When an O vacancy near the interface of SiO2 on Si(001) under 1.5% biaxial tension (2.7 Å into the amorphous SiO2 from interface 1, at a site bonded to 2 Si) is calculated with HSE06 hybrid DFT (remark: one site in one model; not converged with the cell's size; this method missed its lab check), the spacing of the (q/q−1) and (q+1/q) charge transition levels, U_eff = ε(q/q−1) − ε(q+1/q), at q = +1 is -2.99 eV.